First-principles data

dolomite-type Mg0.5Cd0.5CO3, [1-100]–[0001] shear strain: +3.6% by PBE (remark: without LO-TO splitting) → top optical phonon 1398 cm⁻¹
HfZrTaS6 (hafnium zirconium tantalum sulfide), two-dimensional crystal, under an in-plane biaxial strain of +1.5% by PBEsol → work function 5.33 eV
cubic ordered Sr0.5Ca0.5NbO3 [No. 225] by MACE-MPA-0 (machine-learned potential) (remark: without LO-TO splitting) → top optical phonon 728 cm⁻¹
InGa3N4 [P-4m2] by PBEsol → shear modulus (Hill average) 87.55 GPa, Young's modulus (Hill average) 224.6 GPa, elastic constant C11 318.2 GPa, elastic constant C12 58.21 GPa, elastic constant C13 138.1 GPa